Within DFT-PBEsol, Ca2Pd2CoNiP4 in C222, orthorhombic is found to have a net magnetic moment μ of 0.10 μ_B/atom.
Within r²SCAN+D4, ordered BaSe0.25Te0.75 in Pmmm, orthorhombic (remark: doubtful) is found to have an effective mass of electrons of 0.39 m_e.